Computed values

We ran GFN1-xTB (tight binding) on Al3P2As (P-3m1) and found that its Voigt–Reuss–Hill shear modulus is 39.65 GPa, its Hill Young's modulus EH is 103.4 GPa, its elastic stiffness constant C11 is 137.8 GPa, its elastic stiffness constant C12 is 58.24 GPa, its elastic stiffness constant C13 is 67.49 GPa and its elastic stiffness constant C33 is 125.9 GPa.